tetragonal Cu1 K1 Mo1 N2 (space group P-4m2), -1% [100] uniaxial strain
functional: GGA-PBE
V/N: 16.7 Å³/atom

trigonal As2 B3 Ga1 Sb2 (space group P3m1), +1.6% [0001] uniaxial strain
functional: GGA-PBEsol
average lateral strain: -0.184 %